Computed values

Crystal, Space group, System, Theory, Remark, Result
sapphire (Al2O3), -, "Y–F complex (Y_Al–F_O), ground-state structure at each charge state q", HSE06 hybrid DFT, not checked against measurements, "relaxation volume of the defect with charge -1, electron chemical potential at the VBM 18.7 Å³; relaxation volume of the defect with charge -1, electron chemical potential at the CBM 10.5 Å³; dE_f/dε_∥ ((001) biaxial strain, tension positive, charge state -1, EF = E_VBM) -724 meV/%; strain derivative of the defect formation energy for uniaxial stress along [100] (tensile strain positive), charge state -1, EF at the VBM, minimum over defect orientations -297 meV/%; upper limit over orientations of the formation energy vs. tensile strain slope, uniaxial stress along [100], charge -1, Fermi energy at the valence band edge -185 meV/%"
"S/CoSi2(111) (Si-Co-Si trilayer termination) at 3.6 S nm⁻², from the clean surface", -, 1.10 nm² supercell, r²SCAN+rVV10, "a rebuilt layer, which a real surface needn't reach; from a provisional projection", "⟨ICOHP⟩ of intact Co–Si back bonds, before modification, surface Co sites taking up 1 added S -2.01 eV; final-state average ICOHP of the unbroken back bonds to Si of surface Co atoms having 1 added S neighbors -1.91 eV"
amorphous GaZnO_x (Ga/Zn = 5/1), -, "Zn atom (bonded to 4 O; 3.95 Å from the defect) at interstitial H (charge -1; as a hydroxyl; nearest metals Ga at 2.5 Å, Ga at 2.5 Å, Ga at 2.5 Å, Zn at 2.6 Å and Ga at 3.2 Å)", HSE06 on r²SCAN geometries, such values missed their lab check; a learned potential made the glass; metals trap two of the electrons, ⁶⁷Zn quadrupole coupling constant (C_Q) -17.9 MHz
surface-bound SiIN(CH3)2 on silicon-terminated Mo5Si3(110), -, -, RPBE//rev-vdW-DF2, the same calculation in rev-vdW-DF2 missed its lab check, "ΔEf (references: CH4(g), NH3(g), SiH4(g), HI(g), H2(g)) 1.04 eV"
hydroxyl-covered monoclinic HfO2(-111) with OH densities of 2.3 nm⁻² (terminal) and 2.3 nm⁻² (bridging), -, "Nb atom (bonded to 5 Cl, and to O of the surface) of intact adsorbed NbCl5, at a coverage of 0.76/nm²", PBEsol ΔSCF on r²SCAN+rVV10 geometries, "not checked against measurements; a bond of the surface opens; less sure, as electrons probably drifted into a level that the hole pulls down; less sure for a transition metal in a compound", Nb 3d5/2 CLS relative to Nb coordinated to 5 Cl in an isolated NbCl5 molecule -2.02 eV
amorphous InGaO_x (In/Ga = 1/5), -, "O atom (bonded to 2 In and 1 Ga; 2.74 Å from the defect) at interstitial H (charge +1; as a hydroxyl; nearest metals Ga at 2.4 Å, Ga at 2.5 Å, Ga at 2.7 Å, Ga at 2.7 Å and In at 3.5 Å)", r2SCAN meta-GGA, such values missed their lab check; a learned potential made the glass; includes a lasting rearrangement of the glass, C_Q(¹⁷O) 5.36 MHz; quadrupolar asymmetry parameter ηQ 0.34
hydroxylated m-ZrO2(-111) with 4.5 bridging OH groups per nm², -, "reaction O-H* + AlMe2Cl → O-AlMeCl* + CH4 (first ligand exchange), 1.33 nm² supercell", transition-state theory on ωB97M-V//r²SCAN+rVV10, r2SCAN+rVV10 missed its lab check on barriers; a lower path may exist, log10 of the rate constant in s⁻¹ from the adsorbed state at 100 °C 1.6; log10 of the rate constant in s⁻¹ from the adsorbed state at 200 °C 3.8; log10 of the rate constant in s⁻¹ from the adsorbed state at 300 °C 5.3; log10 of the rate constant in s⁻¹ from the adsorbed state at 400 °C 6.4
gas-phase dissociation VCl3(NHtBu) → VCl2(NHtBu) + Cl, -, -, B2GP-PLYP-D3(BJ)//ωB97X-D3(BJ), not checked against measurements; spin-contaminated, BDE at 0 K 2.84 eV
reaction Pt(CH3)2(cod)(g) + 10 HCOOH(g) → Pt(s) + 20 CO(g) + 19 H2(g), -, "cod: 1,5-cyclooctadiene", ωB97M(2) with measured sublimation enthalpies, the same calculation in ωB97M-V missed its lab check, heat of reaction at 298 K (ΔH) 15.48 eV
the reaction Ir(EtCp)(cod)* → Ir(cod)* + (EtCp)* on Ir(111) precovered with 3.7 CO per nm², -, "1.61 nm² cell, cod: 1,5-cyclooctadiene", r²SCAN+rVV10//rev-vdW-DF2, "the same calculation in rev-vdW-DF2 missed its lab check on clean surfaces' barriers; the barrier may be too high, as the path starts above the reactants' lowest state; DFT didn't follow the whole path; it binds differently on the clean surface; the clean surface's value is doubtful", "change in transition-state energy from the clean surface, with both energies relative to the gas 0.19 eV"
amorphous GaZnO_x (Ga/Zn = 2/1), -, nearest metal to an H on metal at an O vacancy holding two H (charge 0), r2SCAN meta-GGA, such values missed their lab check; a learned potential made the glass, site-averaged magnitude of the ⁷¹Ga NMR quadrupolar coupling C_Q (15 such Ga sites) 19.8 MHz; lower end of the range of unsigned ⁷¹Ga quadrupole couplings C_Q at 15 such gallium sites 7.3 MHz; maximum absolute ⁷¹Ga quadrupolar coupling constant C_Q among 15 sites where that atom is Ga 34.5 MHz; site-to-site variation (1σ) in the magnitude of the ⁷¹Ga nuclear quadrupole coupling constant C_Q among 15 gallium sites 6.8 MHz
HfZrO4, Pc, "Y on Zr's site, polar orthorhombic phase, Hf and Zr in alternate (001) planes, charge 0, spin 1/2, about C1 symmetry, nucleus: Hf with 7 O at 2.05 to 2.21 Å, 2.16 Å from the atom with the most spin", DD-PBE0 on HSE06 geometries, "a lower, rearranged state exists", spin density integrated over the atom's Voronoi cell -0.017 electrons
a-InGaZnO (In:Ga:Zn = 2:1:3), -, "O atom (bonded to 2 Ga and 1 Zn; 3.15 Å from the defect) at an O vacancy holding one H (charge -1; as H on metal; the missing O was bonded to 3 In; nearest metals In at 2.1 Å, In at 2.6 Å, In at 2.6 Å, Ga at 2.6 Å and Ga at 3.1 Å)", r2SCAN meta-GGA, "such values missed their lab check; a learned potential made the glass; the structure isn't a minimum in HSE06; it may ionize in a larger cell; metals trap two of the electrons, and in HSE06 such forms are almost never as stable as charge +1", C_Q(¹⁷O) 4.72 MHz; quadrupolar asymmetry parameter ηQ 0.27
"α-cristobalite SiO2(101) with OSi(CH3)3 and OH surface densities of 2.4 and 2.4 nm⁻², respectively", -, "band of the Si-O stretch of OH bonded to Si (one mode per cell) at the reacting site after the step O-H* + HfCl4 → O-HfCl3* + HCl, 1.6 nm² surface cell", rev-vdW-DF2, one of several forms of this termination; the product may have lower forms, mean length of the bonds involved in the stretch 1.632 angstrom
GeSe in non-crystalline form, -, "reaction Ge-Se + H2O → Ge-OH + H-Se of one molecule with one Ge-Se bond, lowest-lying among such bonds considered", r²SCAN+rVV10, "barely checked against measurements; a learned potential made the glass; probably about 0.2 eV too low, to judge by coupled cluster on molecules", energy of the transition state with respect to the separated reactants (free molecule and glass) 0.43 eV
rhombohedral BaTiO3, -, Ti-site Ag (Ag_Ti), r²SCAN with HSE06 band edges, -, "zero-phonon energy for hole capture at a centre of charge -3 2.17 eV; relaxation energy E_rel (hole capture, initial charge -3) 0.67 eV; ΔEb (classical, nonradiative hole capture, q = -3) 0.84 eV"